We ran r2SCAN on tetragonal Cs2GeBr5I [I4mm] and found that its volume is 37 Å³/atom.

When monoclinic Pb6STe4Se [Cm] is calculated with HSE06 (remark: doubtful: the cells may differ in a second way, such as a distortion that only some of them made, so their differences needn't come from the stated change), the volume is 32 Å³/atom.

We ran r2SCAN on BaCuSn [C2/m] and found that its volume is 30 Å³/atom.

We ran PET-MAD-S 1.6 (machine-learned potential) on rhombohedral VTa2NbC4 [R-3m] and found that its volume is 11 Å³/atom.

When orthorhombic Ta2NbMoCo2 [Fmm2] is calculated with HSE06, the volume is 15 Å³/atom.

We ran EAM (force field) on D03 WTa3 and found that its volume is 17 Å³/atom.

When tetragonal RuNi3Al4 [P4/mmm] is calculated with PBEsol, the volume is 12 Å³/atom.

We ran r2SCAN on tetragonal Zr4ZnSb [P4/mcc] and found that its volume is 21 Å³/atom.

We ran r²SCAN+D3(BJ) on triclinic SnAsS [P-1] and found that its volume is 27 Å³/atom.

We ran r2SCAN on orthorhombic LaZnSi [F222] and found that its volume is 22 Å³/atom.

When BaMgLaBiO5 [Imm2] is calculated with PBEsol, the volume is 15 Å³/atom.

We ran r2SCAN on orthorhombic ScCu2Ag3 [Imm2] and found that its volume is 16 Å³/atom.

When trigonal La9Co2NiBi3 [P-3m1] is calculated with r2SCAN, the volume is 31 Å³/atom.

When tetragonal Mn8Co10NiPd [I4/mmm] is calculated with r2SCAN, the volume is 12 Å³/atom.

When monoclinic MgHgGe2As4 [C2] is calculated with GAM, the volume is 27 Å³/atom.

We ran r2SCAN on monoclinic W2Ni3IrCo2 [Pm] (remark: doubtful: the cells may be in different spin or electronic states, so their differences needn't come from the stated change) and found that its volume is 12 Å³/atom.